Computed values

Formula; Space group; Case; Theory; Result
Hf3 Nb1 O8; No. 121; -; DFT (PBE); "calculated density 9.246 g/cc; ⟨dNN⟩ 2.040 Å; a-axis lattice constant 5.094 Å; c-axis length 10.47 Å; mean bond length between the Nb site and its 4 nearest neighbours 1.986 Å"
Mo1 N2 Ti1; No. 166; cell parameters taken from ZrTiN2; DFT (PBEsol); "electronic density of states near the Fermi level (within about 0.2 eV) 0.646 states/eV per atom; avg. Fermi velocity vF 4.713 10⁵ m/s"
Ag1 Cl6 Cs2 Y1; No. 225; cell parameters taken from Cs2NaYCl6; DFT-LDA; directionally averaged hole effective mass (harmonic mean) 0.847 m₀
Ba1 Hf2 O6 Pb1; No. 25; +0.8% uniaxial deformation along [001]; DFT (PBEsol); "a-axis lattice constant 4.126 Å; b-axis lattice constant 8.243 Å; c-axis length 4.180 Å; calculated density 9.315 g/cc; ⟨dNN⟩ 2.176 Å; smallest first-neighbour distance of barium 2.852 Å"